According to a collision-limit estimate on CCSD(T)//PBE0-D3(BJ), the gas-phase reaction SnCl3(NMe2) → SnCl3 + NMe2 (remark: not checked against measurements) has a log10 of an upper bound on the high-pressure rate constant in s⁻¹ at 200 °C of -8.7, a log10 of an upper bound on the high-pressure rate constant in s⁻¹ at 300 °C of -3.8 and a log10 of an upper bound on the high-pressure rate constant in s⁻¹ at 400 °C of -0.3.
According to a collision-limit estimate on r²SCAN-D4//PBE0-D3(BJ), the gas-phase reaction InEt3 → InEt2 + Et (remark: not checked against measurements) has a log10 of an upper bound on the high-pressure rate constant in s⁻¹ at 200 °C of -3.0, a log10 of an upper bound on the high-pressure rate constant in s⁻¹ at 300 °C of 1.0 and a log10 of an upper bound on the high-pressure rate constant in s⁻¹ at 400 °C of 3.9.
At the a collision-limit estimate on PBE0-D3(BJ) level, the gas-phase reaction CuCp(N2) → CuCp + N2 (remark: not checked against measurements) shows a log10 of an upper bound on the high-pressure rate constant in s⁻¹ at 200 °C of 4.4, a log10 of an upper bound on the high-pressure rate constant in s⁻¹ at 300 °C of 6.7 and a log10 of an upper bound on the high-pressure rate constant in s⁻¹ at 400 °C of 8.3.
At the a collision-limit estimate on CCSD(T)//PBE0-D3(BJ) level, the gas-phase reaction Nb(SiH3)F4 → NbF4 + SiH3 (remark: not checked against measurements) shows a log10 of an upper bound on the high-pressure rate constant in s⁻¹ at 200 °C of -2.0, a log10 of an upper bound on the high-pressure rate constant in s⁻¹ at 300 °C of 1.4 and a log10 of an upper bound on the high-pressure rate constant in s⁻¹ at 400 °C of 3.7.
At the a collision-limit estimate on PBE0-D3(BJ) level, the gas-phase reaction MoBr3 → MoBr2 + Br (remark: not checked against measurements) shows a log10 of an upper bound on the high-pressure rate constant in s⁻¹ at 200 °C of -18.5, a log10 of an upper bound on the high-pressure rate constant in s⁻¹ at 300 °C of -12.3 and a log10 of an upper bound on the high-pressure rate constant in s⁻¹ at 400 °C of -7.9.
At the a collision-limit estimate on ωB97M(2)//PBE0-D3(BJ) level, the gas-phase reaction SeH(NCO) → SeH + NCO (remark: not checked against measurements) shows a log10 of an upper bound on the high-pressure rate constant in s⁻¹ at 200 °C of -10.7, a log10 of an upper bound on the high-pressure rate constant in s⁻¹ at 300 °C of -5.9 and a log10 of an upper bound on the high-pressure rate constant in s⁻¹ at 400 °C of -2.5.
At the a collision-limit estimate on CCSD(T)//PBE0-D3(BJ) level, the gas-phase reaction Ir(MeCp)(C4H6) → Ir(C4H6) + MeCp (C4H6: butadiene) (remark: not checked against measurements) shows a log10 of an upper bound on the high-pressure rate constant in s⁻¹ at 200 °C of -37.1, a log10 of an upper bound on the high-pressure rate constant in s⁻¹ at 300 °C of -26.9 and a log10 of an upper bound on the high-pressure rate constant in s⁻¹ at 400 °C of -19.8.
According to a collision-limit estimate on PBE0-D3(BJ), the gas-phase reaction [BiI3]2 → 2 BiI3 (remark: not checked against measurements) has a log10 of an upper bound on the high-pressure rate constant in s⁻¹ at 200 °C of 12.8.
According to a collision-limit estimate on r²SCAN-D4//PBE0-D3(BJ), the gas-phase reaction ScCl2(OtBu) → ScCl2 + OtBu (remark: not checked against measurements) has a log10 of an upper bound on the high-pressure rate constant in s⁻¹ at 200 °C of -35.0, a log10 of an upper bound on the high-pressure rate constant in s⁻¹ at 300 °C of -25.7 and a log10 of an upper bound on the high-pressure rate constant in s⁻¹ at 400 °C of -19.1.
According to a collision-limit estimate on PBE0-D3(BJ), the gas-phase reaction TiI4 → TiI3 + I (remark: not checked against measurements) has a log10 of an upper bound on the high-pressure rate constant in s⁻¹ at 200 °C of -7.6, a log10 of an upper bound on the high-pressure rate constant in s⁻¹ at 300 °C of -3.2 and a log10 of an upper bound on the high-pressure rate constant in s⁻¹ at 400 °C of -0.1.
At the a collision-limit estimate on ωB97M(2)//PBE0-D3(BJ) level, the gas-phase reaction InBr3(SMe2) → InBr3 + Me2S (remark: not checked against measurements) shows a log10 of an upper bound on the high-pressure rate constant in s⁻¹ at 200 °C of 6.3, a log10 of an upper bound on the high-pressure rate constant in s⁻¹ at 300 °C of 8.4 and a log10 of an upper bound on the high-pressure rate constant in s⁻¹ at 400 °C of 9.8.
According to a collision-limit estimate on PBE0-D3(BJ), the gas-phase reaction WEtCl5 → WCl5 + Et (remark: not checked against measurements; spin-orbit coupling is treated only roughly) has a log10 of an upper bound on the high-pressure rate constant in s⁻¹ at 200 °C of 9.6, a log10 of an upper bound on the high-pressure rate constant in s⁻¹ at 300 °C of 11.3 and a log10 of an upper bound on the high-pressure rate constant in s⁻¹ at 400 °C of 12.4.
According to a collision-limit estimate on ωB97M-V//PBE0-D3(BJ), the gas-phase reaction Al(OAc)3 → Al(OAc)2 + OAc (remark: not checked against measurements) has a log10 of an upper bound on the high-pressure rate constant in s⁻¹ at 200 °C of -46.1, a log10 of an upper bound on the high-pressure rate constant in s⁻¹ at 300 °C of -34.5 and a log10 of an upper bound on the high-pressure rate constant in s⁻¹ at 400 °C of -26.4.
At the a collision-limit estimate on ωB97M(2)//PBE0-D3(BJ) level, the gas-phase reaction PtBr2 → PtBr + Br (remark: not checked against measurements; spin-orbit coupling is treated only roughly; the program warned about an electronic state) shows a log10 of an upper bound on the high-pressure rate constant in s⁻¹ at 200 °C of -14.9, a log10 of an upper bound on the high-pressure rate constant in s⁻¹ at 300 °C of -9.3 and a log10 of an upper bound on the high-pressure rate constant in s⁻¹ at 400 °C of -5.4.
According to a collision-limit estimate on ωB97M(2)//PBE0-D3(BJ), the gas-phase reaction Y(iBu)Cl2 → YCl2 + iBu (remark: not checked against measurements) has a log10 of an upper bound on the high-pressure rate constant in s⁻¹ at 200 °C of -11.4, a log10 of an upper bound on the high-pressure rate constant in s⁻¹ at 300 °C of -5.9 and a log10 of an upper bound on the high-pressure rate constant in s⁻¹ at 400 °C of -2.1.
At the a collision-limit estimate on CCSD(T)//PBE0-D3(BJ) level, the gas-phase reaction LaCl2(OEt) → LaCl2 + OEt (remark: not checked against measurements) shows a log10 of an upper bound on the high-pressure rate constant in s⁻¹ at 200 °C of -35.4, a log10 of an upper bound on the high-pressure rate constant in s⁻¹ at 300 °C of -25.9 and a log10 of an upper bound on the high-pressure rate constant in s⁻¹ at 400 °C of -19.2.
At the a collision-limit estimate on ωB97M(2)//PBE0-D3(BJ) level, the gas-phase reaction [Pb(NEt2)2]2 → 2 Pb(NEt2)2 (remark: not checked against measurements) shows a log10 of an upper bound on the high-pressure rate constant in s⁻¹ at 200 °C of 4.9, a log10 of an upper bound on the high-pressure rate constant in s⁻¹ at 300 °C of 7.7 and a log10 of an upper bound on the high-pressure rate constant in s⁻¹ at 400 °C of 9.6.
According to a collision-limit estimate on r²SCAN-D4//PBE0-D3(BJ), the gas-phase reaction Mo(iPr)Cl5 → MoCl5 + iPr (remark: not checked against measurements; at the collision or kT/h limit) has a log10 of an upper bound on the high-pressure rate constant in s⁻¹ at 200 °C of 13.0 and a log10 of an upper bound on the high-pressure rate constant in s⁻¹ at 300 °C of 13.1.
According to a collision-limit estimate on CCSD(T)//PBE0-D3(BJ), the gas-phase reaction [ZnClBr]2 → 2 ZnClBr (remark: not checked against measurements) has a log10 of an upper bound on the high-pressure rate constant in s⁻¹ at 200 °C of 7.2, a log10 of an upper bound on the high-pressure rate constant in s⁻¹ at 300 °C of 9.0 and a log10 of an upper bound on the high-pressure rate constant in s⁻¹ at 400 °C of 10.2.
At the a collision-limit estimate on CCSD(T)//PBE0-D3(BJ) level, the gas-phase reaction Cu(hfac)(vtms) → Cu(hfac) + SiMe3(vinyl) (hfac: hexafluoroacetylacetonato, vtms: vinyltrimethylsilane) (remark: not checked against measurements) shows a log10 of an upper bound on the high-pressure rate constant in s⁻¹ at 200 °C of -1.2, a log10 of an upper bound on the high-pressure rate constant in s⁻¹ at 300 °C of 2.5 and a log10 of an upper bound on the high-pressure rate constant in s⁻¹ at 400 °C of 5.0.
At the a collision-limit estimate on ωB97M(2)//PBE0-D3(BJ) level, the gas-phase reaction AsMe2(NHtBu) → AsMe2 + NHtBu (remark: not checked against measurements) shows a log10 of an upper bound on the high-pressure rate constant in s⁻¹ at 200 °C of -10.5, a log10 of an upper bound on the high-pressure rate constant in s⁻¹ at 300 °C of -5.2 and a log10 of an upper bound on the high-pressure rate constant in s⁻¹ at 400 °C of -1.5.
At the a collision-limit estimate on ωB97M(2)//PBE0-D3(BJ) level, the gas-phase reaction TaCl3(OH)2 → TaCl3(OH) + OH (remark: not checked against measurements) shows a log10 of an upper bound on the high-pressure rate constant in s⁻¹ at 200 °C of -30.0, a log10 of an upper bound on the high-pressure rate constant in s⁻¹ at 300 °C of -21.5 and a log10 of an upper bound on the high-pressure rate constant in s⁻¹ at 400 °C of -15.6.
According to a collision-limit estimate on ωB97M-V//PBE0-D3(BJ), the gas-phase reaction W(PF3)5 → W(PF3)4 + PF3 (remark: not checked against measurements) has a log10 of an upper bound on the high-pressure rate constant in s⁻¹ at 200 °C of -2.7, a log10 of an upper bound on the high-pressure rate constant in s⁻¹ at 300 °C of 0.9 and a log10 of an upper bound on the high-pressure rate constant in s⁻¹ at 400 °C of 3.5.
At the a collision-limit estimate on ωB97M(2)//PBE0-D3(BJ) level, the gas-phase reaction Ir(Me-amd)(CO)2 → Ir(Me-amd)(CO) + CO (Me-amd: N,N'-dimethylacetamidinato) (remark: not checked against measurements) shows a log10 of an upper bound on the high-pressure rate constant in s⁻¹ at 200 °C of -12.6, a log10 of an upper bound on the high-pressure rate constant in s⁻¹ at 300 °C of -7.1 and a log10 of an upper bound on the high-pressure rate constant in s⁻¹ at 400 °C of -3.3.